DFT results

monoclinic VC10O6N3H8 (C2) by r²SCAN+rVV10 -> minimum N–H interatomic distance 1.02 angstrom, minimum C–H interatomic distance 1.07 angstrom, minimum C–O interatomic distance 1.22 angstrom, minimum C–N interatomic distance 1.33 angstrom, minimum V–O interatomic distance 1.63 angstrom
monoclinic Sr4AsBr5 (C2/m) by HSE06 -> theoretical VBM–CBM gap 2.61 eV